Simulation summary

crystal; system; functional; theoretical largest gap near EF [eV]; theoretical HOMO-LUMO gap [eV]
orthorhombic LaS2; Se_S defect (site 2 of 3), 1 in 32; GW (G0W0@r2SCAN); 1.143; 1.143